DFT results

Compound	Symmetry	Case	Theory	Remark	Result	observed
manganese cadmium zinc oxide Mn$_{2}$CdZnO$_{4}$	P4/mmm, #123	-	SevenNet-l3i5 (machine-learned potential)	not the ground state	minimum optical phonon frequency ω$_{min}$ at the Γ point (imaginary modes negative) 69.14 cm-1	-
mercury barium copper oxide HgBa$_{2}$CuO$_{4}$	P4/mmm, #123	(001) biaxial strain, ε$_{∥}$ = +3%, ε$_{⊥}$ = 0	DFT (LDA)	-	minimum optical phonon frequency ω$_{min}$ at the Γ point (imaginary modes negative) 51.84 cm-1	-
InPS$_{4}$	I$\bar{4}$, #82	+1.5% equibiaxial strain in (100)	DFT-r2SCAN	-	minimum optical phonon frequency ω$_{min}$ at the Γ point (imaginary modes negative) 80.03 cm-1; direction-averaged optical dielectric constant 5.036; direction-averaged n(0) 2.244	unstrained InPS4 (I-4): refractive index 2.475 (at 546 nm, along c)
γ-ZrH	-	at 3 GPa	DFT-PBE	-	minimum optical phonon frequency ω$_{min}$ at the Γ point (imaginary modes negative) 144.7 cm-1	-
RbPbBr2I	P4/mmm	-	PBE+SOC	-	minimum optical phonon frequency ω$_{min}$ at the Γ point (imaginary modes negative) -36.25 cm-1	-
RuCuAl2	P4/mmm	-	DFT (LDA)	-	minimum optical phonon frequency ω$_{min}$ at the Γ point (imaginary modes negative) 145.3 cm-1	-
ordered Cd$_{0.5}$Zn$_{0.5}$Te	P3m1, #156	-0.5% equibiaxial strain in (0001)	PET-MAD-S 1.6 (machine-learned potential)	-	minimum optical phonon frequency ω$_{min}$ at the Γ point (imaginary modes negative) 34.43 cm-1	-
indium oxide In$_{2}$O	Pn$\bar{3}$m, #224	-	DFT-PBEsol	-	minimum optical phonon frequency ω$_{min}$ at the Γ point (imaginary modes negative) -86.88 cm-1	-